According to DFT-r2SCAN, B3Ca4O10Sm (Cm) has a stiffness matrix element C44 of 26.0 GPa, a stiffness matrix element C55 of 44.6 GPa, a stiffness matrix element C66 of 47.1 GPa, a stiffness matrix element C15 of 1.8 GPa, a stiffness matrix element C25 of -0.3 GPa and a stiffness matrix element C35 of 5.1 GPa.